Relaxed structures from a DFT study of these cases:
- an O vacancy with added 2 H near the interface of amorphous Al2O3 on amorphous SiO2
- an O vacancy near the interface of amorphous Al2O3 on amorphous SiO2

They can include metastable forms and reference structures, such as a clean host or a free molecule. Learned potentials proposed many of the starting structures, and made any amorphous part.

A periodic cell (Al52H2O147Si35), relaxed in r2SCAN:
236
Lattice="11 0 0 0 11 0 0 0 24.3453" pbc="T T T"
Al 5.283 0.974 0.131
Al 2.344 8.322 0.07
Al 2.433 2.894 0.167
O 2.816 6.298 0.207
Si 7.08 7.38 0.278
O 1.003 1.902 0.374
Si 8.862 5.107 0.419
O 4.149 8.643 0.362
O 3.99 2.119 0.535
Al 5.945 4.766 0.575
O 2.336 10.218 0.623
Al 0.851 0.161 0.754
Al 10.474 2.765 0.825
O 9.377 1.507 1.141
O 7.607 4.31 1.148
O 6.002 6.493 1.167
Al 9.812 7.682 1.227
O 8.059 8.233 1.302
Al 3.803 9.948 1.621
O 5.091 0.146 1.734
O 9.518 5.959 1.674
O 1.805 7.917 1.727
O 2.554 3.702 1.798
O 5.386 4.025 2.047
Al 2.329 6.223 1.954
Al 4.082 2.923 2.204
O 10.886 3.51 2.368
Al 8.461 1.221 2.535
O 0.577 10.813 2.509
O 10.452 8.51 2.576
O 7.46 10.796 2.777
Al 5.384 6.748 2.905
O 5.777 8.433 2.916
Al 1.213 9.138 2.886
Al 7.391 9.056 2.879
Al 7.076 4.05 2.978
Al 10.284 5.071 3.047
O 7.042 2.22 3.095
O 1.143 5.507 3.053
Al 5.878 0.822 3.244
O 3.645 6.388 3.179
O 3.019 9.818 3.192
Al 1.426 3.642 3.29
O 4.36 1.935 3.631
O 8.741 4.19 3.749
O 6.335 5.543 3.846
Al 0.277 0.823 3.911
O 9.582 1.378 3.92
O 1.593 1.951 3.944
O 8.351 8.476 4.238
O 10.011 6.298 4.263
Al 10.093 8.008 4.273
O 2.75 4.005 4.438
O 0.837 8.559 4.563
Al 3.806 10.277 4.695
O 5.506 10.818 4.684
Al 2.962 5.707 4.774
Al 3.138 2.299 5.014
Al 9.384 2.725 5.087
O 10.899 3.66 5.169
Al 9.087 5.327 5.417
O 0.169 10.911 5.474
O 2.933 0.51 5.62
Al 6.134 5.903 5.669
O 3.438 8.842 5.651
O 4.355 5.585 5.773
O 5.851 7.715 5.845
O 7.85 6.417 5.886
Al 7.639 8.212 5.95
Al 1.783 8.319 6.009
O 8.432 3.807 6.127
O 1.988 6.586 6.132
O 8.039 10.142 6.099
Al 6.496 0.058 6.2
H 9.863 8.096 6.281
Al 9.567 10.958 6.373
Al 1.529 0.143 6.62
O 6.645 1.69 6.588
O 9.626 1.674 6.566
O 3.571 2.902 6.693
O 10.311 5.609 6.728
Al 0.001 4.029 6.907
Al 4.673 8.52 6.858
O 6.111 4.583 6.973
Al 7.176 3.206 7.151
O 5.646 9.949 7.206
Al 4.374 4.506 7.253
O 1.587 9.514 7.4
O 1.597 4.246 7.59
H 7.41 8.004 7.611
O 1.28 1.515 7.679
Al 9.935 6.91 7.826
Al 1.94 5.935 7.882
O 10.01 10.814 8.091
Al 2.55 2.82 8.23
Al 10.561 1.55 8.349
O 3.649 5.892 8.312
O 10.208 3.314 8.374
O 0.602 6.96 8.505
O 3.979 8.796 8.489
O 8.696 5.831 8.706
O 9.25 8.218 8.839
O 7.416 3.361 8.947
O 4.308 3.626 8.965
Al 2.425 9.404 9.033
Al 5.745 9.645 8.968
Al 9.052 9.873 9.238
Al 8.994 4.2 9.322
Al 7.782 7.275 9.264
O 7.377 10.423 9.298
O 5.094 0.161 9.678
O 6.205 8.039 9.692
Al 5.883 3.684 9.831
O 1.984 2.77 9.922
O 2.445 10.901 9.957
Al 3.805 5.379 10.128
O 1.861 5.471 10.123
O 10.874 1.194 10.173
Al 0.774 6.899 10.298
O 5.674 5.318 10.4
O 1.962 8.245 10.355
Al 6.708 0.683 10.49
Al 1.629 1.296 10.819
O 9.64 10.027 10.844
O 8.316 1.322 10.881
O 9.777 4.269 10.876
O 7.865 6.874 11.033
O 5.943 2.442 11.104
O 4.069 6.901 11.133
Al 4.072 10.872 11.086
Si 9.695 0.57 11.206
Al 5.953 7.003 11.209
Al 1.602 4.006 11.26
O 10.452 7.312 11.27
O 3.386 4.178 11.692
Si 3.021 8.024 11.654
O 3.763 9.377 11.881
O 5.859 10.951 11.916
O 3.117 1.016 12.053
Si 9.097 7.166 12.101
O 1.009 2.452 12.2
O 7.624 4.005 12.248
Si 9.189 4.385 12.382
O 0.962 5.065 12.527
Si 6.469 2.983 12.604
O 10.196 0.774 12.725
O 2.108 7.443 12.836
O 6.075 7.742 12.805
O 9.224 5.847 13.033
O 8.622 8.337 13.115
Si 10.844 2.132 13.328
Si 3.749 4.047 13.293
O 9.82 3.344 13.418
O 5.352 3.88 13.359
Si 6.125 0.261 13.485
O 6.896 1.704 13.504
Si 1.692 6.033 13.564
Si 3.266 1.127 13.692
Si 7.134 8.429 13.796
O 3.147 2.709 14.01
O 3.095 5.318 14.06
O 6.901 10.028 14.127
O 4.679 0.515 14.162
O 2.144 0.24 14.432
O 0.697 6.407 14.761
O 0.214 1.83 14.864
O 7.099 7.734 15.261
Si 1.074 0.665 15.577
O 0.219 10.413 16.094
Si 10.98 6.53 16.184
O 9.792 5.447 16.425
O 10.348 8.009 16.395
O 1.847 1.287 16.83
Si 6.874 7.834 16.849
O 5.404 7.266 17.234
Si 10.684 9.364 17.207
O 1.119 6.283 17.295
O 7.07 9.411 17.313
O 8.137 1.185 17.59
O 7.805 6.73 17.583
O 1.668 3.727 17.669
Si 8.843 5.511 17.748
O 8.19 4.007 17.942
O 3.202 8.293 17.906
O 9.439 9.983 18.01
Si 1.848 2.205 18.137
Si 7.954 10.585 18.062
Si 1.847 5.223 18.247
O 3.411 5.656 18.242
Si 4.213 7.078 18.277
O 0.719 9.009 18.382
Si 7.997 2.515 18.58
O 3.273 2.013 18.887
O 9.756 6.022 18.993
Si 2.2 8.981 18.962
O 0.722 1.681 19.209
O 6.511 2.281 19.225
O 2.635 10.493 19.218
O 7.289 10.764 19.545
O 1.127 5.213 19.712
O 9.038 2.413 19.846
O 4.686 7.217 19.841
Si 3.315 0.761 19.919
Si 6.323 0.938 20.138
O 4.822 0.382 20.208
Si 10.677 5.698 20.284
O 2.312 8.11 20.33
Si 0.768 1.333 20.812
Si 3.628 7.487 21.05
O 9.744 4.66 21.092
O 2.353 1.153 21.193
Si 9.563 3.092 21.235
O 10.928 0.041 21.28
O 10.981 6.808 21.384
O 0.046 2.538 21.608
O 6.598 1.31 21.657
O 3.307 6.168 21.919
O 4.291 8.573 22.049
O 9.867 8.92 22.16
O 8.529 2.802 22.442
Si 10.063 10.467 22.545
Si 10.981 7.827 22.62
O 8.635 0.192 22.741
Si 7.674 1.482 22.829
O 1.486 8.324 22.94
O 2.428 4.036 23.257
Si 3.371 5.33 23.297
Si 5.011 9.112 23.357
O 5.05 10.687 23.376
O 6.444 8.362 23.55
O 4.902 4.872 23.592
O 7.968 6.202 23.904
O 10.797 10.477 23.967
O 10.468 7.281 24.06
O 6.814 1.706 24.18
O 9.963 4.133 24.203

A periodic cell (Al52H2O147Si35, charge +2), relaxed in r2SCAN:
236
Lattice="11 0 0 0 11 0 0 0 24.3453" pbc="T T T"
Si 7.102 7.358 0.134
Al 2.369 8.294 0.072
Al 5.282 0.966 0.152
Al 2.476 2.917 0.178
O 2.824 6.258 0.21
O 4.185 8.548 0.258
O 1.077 1.901 0.445
Si 8.912 5.119 0.41
Al 5.991 4.736 0.544
O 4.031 2.156 0.606
O 2.451 10.123 0.745
Al 1.008 0.139 0.769
Al 10.517 2.748 0.84
O 7.647 4.314 1.147
O 6.053 6.491 1.092
O 9.377 1.537 1.162
Al 9.819 7.725 1.243
O 8.026 8.27 1.191
O 9.487 5.995 1.707
O 1.786 7.858 1.725
Al 4.039 9.723 1.699
O 5.15 0.125 1.757
O 2.578 3.785 1.814
Al 2.303 6.15 1.93
O 5.414 4.136 2.107
Al 4.113 2.999 2.232
O 10.888 3.503 2.408
Al 8.468 1.25 2.544
O 0.659 10.819 2.525
O 5.518 8.537 2.615
O 10.425 8.56 2.632
Al 7.179 9.139 2.586
Al 5.315 6.748 2.758
Al 1.365 9.172 2.844
O 7.487 10.808 2.819
Al 7.112 4.091 2.955
O 7.046 2.252 3.101
Al 10.273 5.07 3.05
O 1.117 5.513 3.099
O 3.627 6.367 3.16
O 3.105 9.759 3.226
Al 5.863 0.871 3.259
Al 1.437 3.66 3.302
O 4.375 1.978 3.646
O 8.724 4.218 3.791
O 6.435 5.779 3.825
H 7.75 7.232 3.789
Al 0.294 0.82 3.902
O 9.589 1.375 3.947
O 1.576 1.984 4.007
O 7.899 8.191 3.958
O 9.977 6.317 4.276
Al 10.364 7.973 4.278
O 2.756 4.019 4.466
O 1.051 8.496 4.526
Al 3.836 10.239 4.73
O 5.52 10.799 4.674
Al 2.965 5.721 4.787
Al 3.142 2.299 5.024
Al 9.373 2.713 5.124
O 10.83 3.738 5.224
O 0.197 10.854 5.442
Al 9.147 5.309 5.471
O 2.956 0.48 5.626
O 4.412 5.638 5.726
Al 6.183 5.956 5.708
H 9.709 8.453 5.741
O 3.558 8.79 5.709
Al 7.741 8.25 5.811
O 7.949 6.479 5.981
Al 1.902 8.277 6.035
O 8.013 10.064 5.983
Al 6.472 0.037 6.193
O 8.447 3.813 6.186
O 1.991 6.551 6.207
O 6.021 7.737 6.166
Al 9.58 10.889 6.286
O 6.688 1.673 6.521
Al 1.549 0.085 6.61
O 9.62 1.603 6.559
O 3.609 2.907 6.697
O 10.312 5.668 6.814
Al 0.009 4.057 6.952
O 6.133 4.603 6.966
Al 4.697 8.511 7.007
Al 7.154 3.186 7.143
Al 4.381 4.551 7.228
O 5.653 9.978 7.272
O 1.607 9.453 7.414
O 1.278 1.475 7.637
O 1.617 4.234 7.58
Al 1.944 5.914 8.028
O 9.965 10.693 8.016
Al 9.907 6.712 8.121
Al 2.546 2.792 8.194
O 3.72 5.982 8.25
Al 10.551 1.47 8.278
O 10.21 3.256 8.368
O 8.803 8.123 8.425
O 3.966 8.851 8.597
O 0.544 6.902 8.698
O 7.383 3.271 8.944
O 8.658 5.684 8.883
O 4.318 3.704 8.966
Al 5.689 9.697 9.041
Al 2.366 9.346 9.126
Al 8.945 9.777 9.138
O 7.329 10.421 9.329
Al 8.981 4.006 9.396
Al 7.67 7.062 9.404
O 6.185 7.987 9.604
O 5.078 0.259 9.693
Al 5.882 3.685 9.845
O 2.019 2.713 9.888
O 1.983 5.383 9.927
O 2.401 10.867 9.991
O 10.877 1.145 10.093
Al 3.875 5.387 10.051
O 5.735 5.358 10.353
Al 6.705 0.73 10.512
O 1.943 8.149 10.471
Al 0.808 6.706 10.561
O 9.615 9.966 10.711
Al 1.6 1.28 10.819
O 8.344 1.318 10.855
O 9.794 4.19 10.912
Si 9.708 0.508 11.118
O 5.95 2.482 11.14
O 7.777 6.87 11.135
O 10.29 7.346 11.088
Al 4.059 10.925 11.09
Al 1.673 4.003 11.164
O 4.057 6.839 11.195
Al 5.897 7.032 11.282
O 3.394 4.147 11.683
Si 3.07 8.036 11.711
O 3.895 9.354 11.746
O 5.869 10.998 11.927
O 3.046 0.978 12.091
O 1.059 5.516 12.129
Si 9.076 7.178 12.121
O 0.992 2.569 12.158
O 7.605 4.049 12.285
Si 9.179 4.365 12.405
O 10.294 0.742 12.607
Si 6.448 3.025 12.652
O 6.047 7.817 12.836
O 9.306 5.844 13.003
O 2.253 7.616 13.032
O 8.622 8.343 13.13
Si 10.851 2.116 13.286
Si 3.711 4.013 13.292
O 9.823 3.325 13.428
O 5.32 3.928 13.381
Si 6.137 0.287 13.504
O 6.885 1.745 13.535
Si 1.686 6.163 13.523
Si 3.252 1.087 13.736
Si 7.136 8.467 13.832
O 3.142 2.675 14.018
O 2.947 5.25 14.005
O 6.946 10.072 14.132
O 4.681 0.494 14.164
O 2.158 0.19 14.486
O 0.575 6.343 14.645
O 0.228 1.784 14.801
O 7.112 7.749 15.27
Si 1.047 0.632 15.593
Si 10.934 6.495 16.131
O 0.161 10.393 16.07
O 10.34 7.986 16.35
O 9.742 5.43 16.403
O 1.774 1.276 16.853
Si 6.859 7.834 16.863
O 1.122 6.232 17.177
O 5.382 7.258 17.188
Si 10.657 9.333 17.192
O 7.041 9.41 17.32
O 8.138 1.172 17.622
O 7.783 6.722 17.589
O 1.63 3.707 17.696
Si 8.817 5.498 17.75
O 3.188 8.292 17.885
O 8.176 3.993 17.958
O 9.413 9.937 18.005
Si 7.94 10.569 18.08
Si 1.813 2.188 18.169
Si 1.832 5.223 18.206
O 3.396 5.646 18.178
Si 4.195 7.067 18.236
O 0.711 8.989 18.35
Si 7.99 2.504 18.61
O 3.248 1.984 18.892
Si 2.186 8.968 18.95
O 9.747 6.017 18.978
O 0.697 1.671 19.253
O 6.51 2.265 19.264
O 2.623 10.472 19.25
O 7.275 10.738 19.562
O 1.135 5.297 19.68
O 4.675 7.185 19.8
Si 3.304 0.747 19.941
O 9.033 2.416 19.877
Si 6.323 0.917 20.168
O 4.813 0.391 20.255
Si 10.677 5.728 20.27
O 2.288 8.07 20.304
Si 0.759 1.317 20.85
Si 3.628 7.486 21.004
O 9.795 4.662 21.098
O 2.348 1.148 21.22
O 10.942 0.009 21.324
Si 9.563 3.103 21.256
O 10.933 6.853 21.378
O 6.641 1.255 21.689
O 0.02 2.502 21.666
O 3.351 6.195 21.936
O 4.282 8.635 21.941
O 9.836 8.94 22.286
O 8.507 2.861 22.468
Si 10.968 7.827 22.646
Si 10.098 10.49 22.621
O 8.701 0.261 22.863
Si 7.69 1.515 22.864
O 1.477 8.314 22.963
O 2.452 4.021 23.242
Si 3.392 5.32 23.283
Si 5.012 9.098 23.265
O 6.45 8.322 23.411
O 5.075 10.667 23.41
O 4.915 4.835 23.598
O 8.011 6.165 23.844
O 10.893 10.5 24.02
O 10.476 7.251 24.098
O 6.795 1.746 24.205
O 10.039 4.149 24.25

A periodic cell (Al52H2O147Si35, charge +2), relaxed in r2SCAN:
236
Lattice="11 0 0 0 11 0 0 0 24.3453" pbc="T T T"
Al 2.4 8.283 0.037
Al 5.346 1.038 0.136
Al 2.519 2.958 0.132
O 2.896 6.334 0.176
Si 7.125 7.449 0.219
O 4.182 8.698 0.34
O 1.084 1.988 0.403
Si 8.942 5.203 0.42
O 4.069 2.201 0.561
Al 6.05 4.841 0.562
Al 0.86 0.238 0.714
O 2.306 10.222 0.667
Al 10.547 2.855 0.831
O 9.498 1.564 1.181
O 7.699 4.386 1.165
O 6.08 6.574 1.167
Al 9.867 7.786 1.157
O 8.105 8.339 1.221
Al 3.837 10.021 1.557
O 5.132 0.202 1.741
O 9.572 6.082 1.686
O 1.861 7.901 1.706
O 2.652 3.855 1.755
Al 2.413 6.216 1.923
O 5.469 4.16 2.07
Al 4.176 3.036 2.193
O 10.938 3.589 2.41
Al 8.49 1.3 2.511
O 10.537 8.586 2.524
O 0.602 10.902 2.49
Al 1.317 9.234 2.738
Al 7.394 9.132 2.754
O 7.494 10.869 2.763
Al 5.436 6.776 2.894
Al 7.155 4.145 2.991
Al 10.337 5.194 3.047
O 5.816 8.465 2.978
O 7.098 2.308 3.1
O 1.209 5.575 3.082
O 3.075 9.854 3.146
Al 5.919 0.899 3.245
Al 1.532 3.728 3.211
O 3.703 6.42 3.183
O 4.433 2.035 3.625
O 8.787 4.416 3.746
Al 0.3 1.024 3.781
O 9.582 1.403 3.935
O 1.688 2.032 3.863
O 6.383 5.63 3.935
O 8.359 8.443 4.068
Al 10.134 8.082 4.18
O 2.799 4.063 4.433
O 10.146 6.375 4.38
O 0.928 8.735 4.523
Al 3.864 10.269 4.646
O 5.538 10.842 4.66
Al 2.99 5.757 4.765
Al 3.188 2.354 4.985
H 0.551 9.984 4.974
Al 9.371 2.502 5.315
O 10.873 3.398 5.373
Al 9.092 5.29 5.389
O 0.292 10.927 5.37
O 3.004 0.528 5.572
O 3.506 8.807 5.595
Al 6.155 5.92 5.744
Al 7.625 8.237 5.681
O 4.356 5.683 5.824
H 9.967 8.809 5.893
O 7.958 6.502 6.016
Al 1.859 8.309 5.977
O 8.36 3.725 6.09
O 5.955 7.721 6.072
O 7.899 9.991 6.123
Al 6.43 0.041 6.226
O 1.94 6.59 6.151
Al 9.562 10.564 6.388
Al 1.662 0.176 6.622
O 9.53 1.311 6.624
O 6.589 1.677 6.567
O 3.523 2.943 6.694
O 10.245 5.497 6.792
Al 4.639 8.513 6.9
Al 10.965 3.919 7.025
O 6.088 4.613 7.029
Al 7.098 3.181 7.161
O 5.537 9.978 7.24
Al 4.321 4.546 7.278
O 1.631 9.52 7.333
O 1.242 1.473 7.675
O 1.534 4.23 7.681
Al 1.849 5.929 7.934
Al 9.793 6.606 8.024
O 10.028 10.496 8.1
Al 10.502 1.311 8.329
Al 2.523 2.815 8.271
O 3.566 5.885 8.343
O 10.094 3.089 8.369
O 8.763 8.014 8.475
O 3.927 8.743 8.515
O 0.451 6.911 8.575
O 8.621 5.576 8.897
O 7.311 3.231 8.96
O 4.231 3.608 8.973
Al 2.381 9.382 9.042
Al 5.664 9.599 8.995
Al 8.904 9.653 9.179
O 7.296 10.343 9.275
Al 8.932 3.893 9.446
Al 7.635 6.96 9.427
O 6.156 7.91 9.604
O 5.04 0.117 9.701
O 1.909 2.709 9.938
Al 5.797 3.63 9.854
O 2.415 10.864 9.954
O 10.845 0.999 10.135
O 1.791 5.43 10.145
Al 3.723 5.333 10.158
O 1.894 8.209 10.332
O 5.62 5.292 10.385
Al 0.726 6.845 10.384
Al 6.663 0.636 10.486
Al 1.578 1.226 10.836
O 8.308 1.229 10.801
O 9.515 9.846 10.771
O 9.839 4.094 10.915
O 5.891 2.387 11.111
Al 4.042 10.841 11.128
Si 9.644 0.395 11.151
O 7.732 6.778 11.155
O 3.998 6.862 11.159
O 10.266 7.226 11.152
Al 1.51 3.929 11.282
Al 5.837 6.976 11.284
O 3.322 4.139 11.678
Si 2.938 7.993 11.651
O 3.7 9.331 11.883
O 5.835 10.908 11.925
O 3.073 0.978 12.066
O 7.611 3.949 12.15
O 0.92 2.348 12.198
Si 9.024 7.073 12.159
Si 9.187 4.267 12.401
Si 6.438 2.965 12.593
O 0.882 4.987 12.551
O 10.142 0.61 12.668
O 1.945 7.372 12.742
O 6.006 7.784 12.829
O 9.23 5.738 13.037
O 8.585 8.26 13.145
Si 10.756 1.973 13.319
O 5.327 3.897 13.312
Si 3.713 4.032 13.281
O 9.717 3.179 13.433
Si 6.112 0.249 13.495
O 6.879 1.695 13.488
Si 1.613 5.979 13.571
Si 3.239 1.107 13.712
Si 7.097 8.426 13.831
O 3.124 2.696 13.998
O 3.054 5.318 14.02
O 6.916 10.033 14.127
O 4.666 0.509 14.158
O 2.139 0.206 14.452
O 0.132 1.687 14.845
O 0.64 6.395 14.759
O 7.084 7.736 15.281
Si 1.061 0.608 15.606
O 0.252 10.345 16.145
Si 10.953 6.515 16.209
O 9.769 5.43 16.436
O 10.315 7.986 16.436
O 1.828 1.308 16.813
Si 6.867 7.843 16.877
O 5.386 7.284 17.204
O 1.126 6.275 17.28
Si 10.668 9.33 17.263
O 7.068 9.417 17.341
O 8.134 1.187 17.629
O 7.787 6.728 17.602
O 1.706 3.739 17.652
Si 8.822 5.506 17.763
O 3.184 8.311 17.895
O 8.169 4.007 17.961
O 9.432 9.982 18.049
Si 1.861 2.219 18.127
Si 7.949 10.589 18.104
Si 1.863 5.23 18.244
O 3.419 5.682 18.26
Si 4.21 7.108 18.262
O 0.695 8.97 18.443
Si 7.988 2.521 18.609
O 3.286 2.004 18.871
O 9.753 6.018 18.993
Si 2.194 8.988 18.97
O 0.727 1.721 19.203
O 2.624 10.504 19.219
O 6.504 2.289 19.259
O 7.284 10.773 19.59
O 1.135 5.212 19.704
O 4.729 7.279 19.81
Si 3.317 0.767 19.919
O 9.033 2.441 19.878
Si 6.317 0.952 20.175
O 4.818 0.393 20.255
Si 10.691 5.712 20.271
O 2.339 8.121 20.337
Si 0.775 1.361 20.798
Si 3.683 7.538 21.02
O 9.775 4.693 21.124
O 2.355 1.173 21.19
Si 9.583 3.125 21.25
O 10.932 0.061 21.251
O 0.011 6.85 21.342
O 0.059 2.551 21.624
O 6.597 1.353 21.696
O 3.408 6.217 21.904
O 4.31 8.649 22.021
O 9.882 8.944 22.17
O 8.568 2.844 22.483
Si 10.076 10.499 22.517
Si 0.015 7.853 22.58
O 8.649 0.218 22.736
Si 7.709 1.52 22.834
O 1.511 8.356 22.933
O 2.519 4.078 23.215
Si 3.466 5.368 23.26
Si 5.032 9.177 23.322
O 5.042 10.751 23.405
O 6.465 8.422 23.505
O 4.989 4.912 23.597
O 8.008 6.251 23.887
O 10.812 10.535 23.945
O 10.505 7.28 24.021
O 6.895 1.73 24.227
O 10.054 4.229 24.23

A periodic cell (Al52H2O147Si35, charge +2), relaxed in r2SCAN:
236
Lattice="11 0 0 0 11 0 0 0 24.3453" pbc="T T T"
Al 5.383 1.046 0.101
Al 2.509 2.918 0.074
O 2.906 6.359 0.15
Si 7.126 7.45 0.242
O 1.043 1.986 0.349
Si 8.924 5.191 0.436
O 4.185 8.771 0.352
O 4.06 2.154 0.509
O 2.29 10.321 0.524
Al 6.047 4.878 0.571
Al 0.788 0.246 0.712
Al 10.533 2.866 0.829
Al 9.914 7.772 1.13
O 9.5 1.559 1.176
O 7.678 4.384 1.173
O 8.132 8.339 1.208
O 6.082 6.634 1.255
Al 3.743 10.151 1.48
O 1.878 7.971 1.634
O 5.153 0.174 1.687
O 2.624 3.779 1.689
O 9.581 6.087 1.672
Al 2.437 6.312 1.899
O 5.437 4.115 2.011
Al 4.147 2.993 2.157
O 10.925 3.655 2.376
Al 8.478 1.275 2.498
O 10.583 8.509 2.506
O 0.605 10.864 2.469
O 7.489 10.821 2.736
Al 7.611 9.099 2.78
Al 1.295 9.199 2.779
Al 7.117 4.069 2.993
Al 5.481 6.676 2.999
O 7.057 2.248 3.069
Al 1.528 3.698 3.127
Al 10.307 5.2 3.061
O 1.289 5.602 3.098
O 3.085 9.86 3.082
Al 5.879 0.845 3.225
O 3.722 6.484 3.165
O 6.261 8.179 3.543
O 4.368 1.952 3.572
O 8.739 4.452 3.678
Al 0.263 0.868 3.865
O 9.555 1.378 3.913
O 1.565 2.026 3.86
O 6.234 5.399 3.981
O 8.623 8.501 4.058
Al 10.298 8.006 4.245
O 2.826 4.018 4.311
O 1.027 8.544 4.429
O 10.2 6.275 4.472
Al 3.782 10.249 4.635
O 5.484 10.732 4.59
Al 2.865 5.731 4.676
Al 3.08 2.302 4.921
Al 7.32 8.109 5.238
Al 9.312 2.349 5.369
Al 9.007 5.207 5.37
O 0.181 10.907 5.391
O 2.917 0.499 5.54
O 10.731 3.344 5.518
O 3.434 8.777 5.578
O 4.207 5.627 5.804
Al 6.03 5.789 5.77
O 7.796 6.433 5.784
O 8.202 3.6 5.959
Al 1.76 8.298 5.963
H 10.124 8.689 5.983
O 7.825 9.784 6.048
Al 6.417 10.906 6.145
O 1.814 6.565 6.19
O 5.854 7.569 6.231
Al 9.569 10.363 6.303
O 6.433 1.56 6.433
Al 1.512 0.125 6.524
O 3.277 2.93 6.622
O 9.336 1.138 6.66
Al 4.539 8.464 6.882
Al 6.989 3.033 7.049
O 5.93 4.461 7.022
O 9.887 5.365 6.982
Al 10.722 3.836 7.169
Al 4.136 4.462 7.204
O 5.447 9.935 7.189
O 1.592 9.493 7.345
O 1.131 1.368 7.693
H 7.987 7.974 7.659
O 1.303 4.187 7.781
Al 1.68 5.887 7.892
O 9.957 10.342 8.097
Al 2.329 2.746 8.229
Al 10.378 1.154 8.295
O 3.399 5.782 8.342
Al 9.549 6.358 8.335
O 8.604 7.907 8.406
O 9.895 2.905 8.469
O 3.888 8.699 8.526
O 0.253 6.776 8.657
O 7.182 2.972 8.841
O 4.025 3.441 8.868
Al 5.6 9.589 8.924
Al 2.34 9.367 8.994
Al 8.805 9.569 9.168
O 7.243 10.332 9.172
O 8.356 5.389 9.252
Al 5.622 3.41 9.571
O 5.024 0.117 9.668
Al 8.746 3.549 9.707
Al 6.908 6.289 9.833
O 6.068 7.973 9.756
O 1.796 2.652 9.947
O 5.592 5.119 9.97
O 2.426 10.777 10.029
O 10.857 0.827 10.138
Al 3.663 5.262 10.117
O 1.728 5.449 10.269
O 1.846 8.155 10.291
Al 6.676 0.643 10.357
Al 0.6 6.812 10.417
O 8.361 1.298 10.609
Al 1.556 1.163 10.842
O 9.314 9.806 10.795
O 10.13 4.006 10.891
O 5.854 2.355 10.977
Si 9.605 0.348 11.111
O 10.034 7.151 11.067
Al 4.05 10.792 11.079
Al 1.35 3.889 11.249
O 4.083 6.73 11.217
O 7.359 6.82 11.447
Al 5.625 7.822 11.544
Si 2.931 7.851 11.523
O 3.307 4.075 11.576
O 3.983 9.085 11.592
O 7.826 3.822 11.672
O 5.978 10.891 11.873
O 3.125 0.866 12.1
O 0.92 2.232 12.241
Si 8.84 7.043 12.172
Si 6.521 3.052 12.328
Si 9.355 4.231 12.319
O 10.009 0.58 12.652
O 0.867 4.896 12.657
O 1.931 7.338 12.667
O 5.481 4.09 13.007
O 9.147 5.668 12.979
Si 3.84 4.076 13.124
O 5.976 8.268 13.151
O 8.635 8.251 13.206
O 6.94 1.854 13.317
Si 10.717 1.889 13.319
Si 6.282 0.356 13.421
O 9.692 3.127 13.411
Si 1.664 5.943 13.568
Si 3.395 1.122 13.713
O 3.397 2.726 13.913
O 3.158 5.335 13.9
Si 7.268 8.687 14.005
O 4.829 0.493 14.11
O 7.258 10.324 14.159
O 2.294 0.294 14.525
O 0.121 1.593 14.829
O 0.755 6.415 14.784
O 7.27 7.974 15.427
Si 1.141 0.624 15.624
O 0.4 10.314 16.142
Si 0.022 6.542 16.221
O 9.813 5.476 16.416
O 10.38 8.012 16.436
O 1.826 1.383 16.834
Si 6.947 7.931 17.005
O 5.463 7.33 17.229
O 1.177 6.303 17.306
Si 10.744 9.351 17.266
O 7.09 9.482 17.53
O 8.196 1.241 17.656
O 1.747 3.777 17.681
O 7.862 6.779 17.669
Si 8.883 5.534 17.761
O 8.205 4.049 17.933
O 3.238 8.338 17.893
O 9.507 10.046 18.013
Si 1.89 2.259 18.168
Si 8.034 10.664 18.183
Si 1.929 5.265 18.269
O 3.487 5.713 18.25
Si 4.27 7.143 18.273
O 0.741 8.983 18.464
Si 8.035 2.582 18.622
O 3.323 2.034 18.888
O 9.842 5.987 18.98
Si 2.248 9.011 18.973
O 0.766 1.74 19.239
O 2.677 10.53 19.211
O 6.547 2.353 19.259
O 1.224 5.244 19.736
O 7.42 10.89 19.686
O 4.778 7.309 19.824
Si 3.372 0.786 19.924
O 9.087 2.523 19.881
O 4.886 0.415 20.218
Si 6.367 1.032 20.2
Si 10.765 5.73 20.276
O 2.385 8.14 20.331
Si 0.824 1.37 20.835
Si 3.713 7.544 21.027
O 2.412 1.175 21.203
O 9.864 4.731 21.163
O 10.98 0.077 21.297
Si 9.643 3.165 21.273
O 0.042 6.924 21.282
O 0.11 2.569 21.646
O 6.577 1.483 21.717
O 3.412 6.215 21.88
O 4.308 8.647 22.051
O 9.852 8.965 22.13
O 8.609 2.878 22.484
Si 10.997 7.887 22.548
Si 10.054 10.508 22.517
O 8.633 0.256 22.67
Si 7.725 1.573 22.833
O 1.486 8.402 22.901
O 2.568 4.073 23.185
Si 3.482 5.385 23.253
Si 5.055 9.198 23.331
O 5.117 10.77 23.344
O 6.465 8.41 23.523
O 5.024 4.993 23.583
O 7.961 6.228 23.909
O 10.474 7.269 23.96
O 10.722 10.493 23.98
O 6.933 1.752 24.238
O 10.029 4.229 24.219
Al 2.401 8.371 24.33
